Computed values

| Crystal | Space group | Case | Theory | Remark | Lowest principal value of the elastic dipole (positive if it expands the crystal) (charge 0) [eV] | Middle principal value of the elastic dipole (positive if it expands the crystal) (charge 0) [eV] | Highest principal value of the elastic dipole (positive if it expands the crystal) (charge 0) [eV] |
|---|---|---|---|---|---|---|---|
| diamond-cubic germanium | Fd-3m | sulfur interstitial, in the lowest form on its migration path | PBEsol | the same calculation in r2SCAN missed its lab check | 3.6 | 5.2 | 20.2 |